{"compound": "LaCo2Zn5", "space_group": "Immm", "system": "neutral Zn interstitial, 32-atom cell", "method": "DFT (PBEsol)", "electronic DOS in a window of about ±0.4 eV centered on the Fermi energy [states/eV per atom]": 0.636}
{"compound": "TiSn3S6Te2", "space_group": "P3m1, #156", "method": "HSE06+D3(BJ)", "electronic DOS in a window of about ±0.4 eV centered on the Fermi energy [states/eV per atom]": 0.167}
{"compound": "Y4Ir7Ge6", "space_group": "Im-3m, #229", "method": "optB88-vdW", "electronic DOS in a window of about ±0.4 eV centered on the Fermi energy [states/eV per atom]": 0.381}
{"compound": "Sr2Pd3InGe4", "space_group": "C222", "system": "Si substituting for Ge (site 2 of 3), 1 in 12", "method": "HSE06 hybrid DFT", "electronic DOS in a window of about ±0.4 eV centered on the Fermi energy [states/eV per atom]": 0.344}
{"compound": "RuPtAl2", "space_group": "P4/mmm, #123", "system": "Au_Pt defect, 1 in 8", "method": "DFT (PBEsol)", "electronic DOS in a window of about ±0.4 eV centered on the Fermi energy [states/eV per atom]": 0.236}
{"compound": "MgCuHfO4", "space_group": "Imma, #74", "method": "DFT (PBEsol)", "electronic DOS in a window of about ±0.4 eV centered on the Fermi energy [states/eV per atom]": 0.545, "spin polarisation in the vicinity of the Fermi level [%]": -70.66, "largest atomic spin magnetic moment [μ_B]": 0.609}
{"compound": "Sn5Ge8Si", "space_group": "Imm2", "system": "P substituting for Ge (site 6 of 8), 1 in 16", "method": "DFT-LDA", "electronic DOS in a window of about ±0.4 eV centered on the Fermi energy [states/eV per atom]": 0.134}
{"compound": "Ag2RhCl6", "space_group": "R-3, #148", "system": "neutral V_Rh defect, 36-atom cell", "method": "r2SCAN+D3(BJ)", "electronic DOS in a window of about ±0.4 eV centered on the Fermi energy [states/eV per atom]": 0.637}
{"compound": "Ti3Ir2Zn3", "space_group": "P-62m, #189", "system": "neutral Zn_Ti defect, 24-atom cell", "method": "HSEsol", "electronic DOS in a window of about ±0.4 eV centered on the Fermi energy [states/eV per atom]": 0.454}
{"compound": "Mo3Co", "space_group": "Pm-3n, #223", "method": "r2SCAN meta-GGA", "electronic DOS in a window of about ±0.4 eV centered on the Fermi energy [states/eV per atom]": 0.893, "spin polarisation in the vicinity of the Fermi level [%]": -17.39, "G_H [GPa]": 112.0, "Hill-averaged Young's modulus [GPa]": 292.9, "elastic stiffness constant C11 [GPa]": 470.9, "elastic stiffness constant C12 [GPa]": 145.0}
{"compound": "Ti6Co7Al16", "space_group": "Fm-3m, #225", "system": "Cu_Co defect (site 1 of 2), 1 in 7", "method": "DFT (PBEsol)", "electronic DOS in a window of about ±0.4 eV centered on the Fermi energy [states/eV per atom]": 0.622}
{"compound": "Ti2C", "space_group": "Fd-3m", "system": "Y substituting for Ti, 3.12% Y", "method": "DFT (PBEsol)", "electronic DOS in a window of about ±0.4 eV centered on the Fermi energy [states/eV per atom]": 0.543}
{"compound": "ZrCu2Sn", "space_group": "P6_3/mmc, #194", "system": "neutral Cu_Sn defect, 32-atom cell", "method": "r2SCAN meta-GGA", "electronic DOS in a window of about ±0.4 eV centered on the Fermi energy [states/eV per atom]": 0.214}
{"compound": "Ru7IrSi8", "space_group": "Fmmm, #69", "system": "neutral V_Si defect (next to 2 Ir and 6 Ru), 32-atom cell", "method": "r2SCAN+SOC", "remark": "doubtful", "electronic DOS in a window of about ±0.4 eV centered on the Fermi energy [states/eV per atom]": 0.168}
{"compound": "AuCu2Sn3", "space_group": "P-3m1, #164", "system": "neutral O_i defect, 36-atom cell", "method": "DFT (PBEsol)", "electronic DOS in a window of about ±0.4 eV centered on the Fermi energy [states/eV per atom]": 0.341}
{"compound": "ScIrO4", "space_group": "P2_1/c, #14", "method": "optB86b-vdW", "electronic DOS in a window of about ±0.4 eV centered on the Fermi energy [states/eV per atom]": 0.590}
{"compound": "Sc3S4", "space_group": "P-1, #2", "system": "O_S defect (5-fold site), 1 in 16", "method": "rMS-RPBEl", "electronic DOS in a window of about ±0.4 eV centered on the Fermi energy [states/eV per atom]": 0.295}
{"compound": "Mg4IrPtSn2", "space_group": "P-6m2, #187", "system": "Ni_Ir defect, 1 in 4", "method": "HSE06 hybrid DFT", "electronic DOS in a window of about ±0.4 eV centered on the Fermi energy [states/eV per atom]": 0.185}
{"compound": "MgAl11N8As4", "space_group": "Cm, #8", "system": "close pair", "method": "r2SCAN+D3(BJ)-ATM", "electronic DOS in a window of about ±0.4 eV centered on the Fermi energy [states/eV per atom]": 0.080, "defect pairing energy (negative when pairing is favourable) [eV]": 1.003}
{"compound": "Zn3GaO4", "space_group": "I-42m", "system": "neutral Ga-on-Zn antisite (site 2 of 2), 32-atom cell", "method": "SOGGA", "electronic DOS in a window of about ±0.4 eV centered on the Fermi energy [states/eV per atom]": 0.125}
{"compound": "MAX-phase Ti2AlN", "system": "Cr_Ti defect, 1 in 16", "method": "HSE06 hybrid DFT", "electronic DOS in a window of about ±0.4 eV centered on the Fermi energy [states/eV per atom]": 0.304, "spin polarisation in the vicinity of the Fermi level [%]": -4.62, "M_tot per cell [μ_B]": 1.421, "largest atomic spin magnetic moment [μ_B]": 2.547}
{"compound": "ZrMoS4", "space_group": "P-3m1, #164", "method": "DFT-LDA", "electronic DOS in a window of about ±0.4 eV centered on the Fermi energy [states/eV per atom]": 0.240}
{"compound": "MgYHgIn", "space_group": "Imm2, #44", "method": "DFT (PBEsol)", "electronic DOS in a window of about ±0.4 eV centered on the Fermi energy [states/eV per atom]": 0.327}
{"compound": "Hf2TiSe4Te2", "space_group": "C2/m, #12", "system": "Sb_Hf defect, 1 in 6", "method": "HSE06+D3(BJ)", "electronic DOS in a window of about ±0.4 eV centered on the Fermi energy [states/eV per atom]": 0.168}
{"compound": "CoPtSn8", "space_group": "C222, #21", "method": "LAK", "electronic DOS in a window of about ±0.4 eV centered on the Fermi energy [states/eV per atom]": 0.362}
{"compound": "Ca2AgTeO6", "space_group": "P1, #1", "system": "neutral V_O defect (site 2 of 6), 30-atom cell", "method": "HSEsol+SOC", "electronic DOS in a window of about ±0.4 eV centered on the Fermi energy [states/eV per atom]": 0.102}
{"compound": "Ba2Mg2Ga", "space_group": "P-1, #2", "system": "Cd_Ga defect, 1 in 6", "method": "HISS", "electronic DOS in a window of about ±0.4 eV centered on the Fermi energy [states/eV per atom]": 0.563}
{"compound": "Ti4Rh5Cu", "space_group": "P4/mmm", "system": "neutral Rh vacancy (site 1 of 3), 40-atom cell", "method": "HSE06 hybrid DFT", "electronic DOS in a window of about ±0.4 eV centered on the Fermi energy [states/eV per atom]": 0.484}
{"compound": "Chevrel-phase Mo6BiSe8", "system": "S_Se defect (4-fold site), 1 in 16", "method": "DFT-LDA", "remark": "doubtful: the cells may differ in a second way, such as a distortion that only some of them made, so their differences needn't come from the stated change", "electronic DOS in a window of about ±0.4 eV centered on the Fermi energy [states/eV per atom]": 0.407}
{"compound": "NiAl2", "space_group": "I4/mmm", "method": "DFT (PBEsol)", "electronic DOS in a window of about ±0.4 eV centered on the Fermi energy [states/eV per atom]": 0.389}
{"compound": "Mo5B2P", "space_group": "I4/mcm, #140", "method": "SOGGA11", "electronic DOS in a window of about ±0.4 eV centered on the Fermi energy [states/eV per atom]": 0.668}
{"compound": "Ag2GaGeTe4", "space_group": "I-4, #82", "method": "DFT-LDA", "electronic DOS in a window of about ±0.4 eV centered on the Fermi energy [states/eV per atom]": 0.317}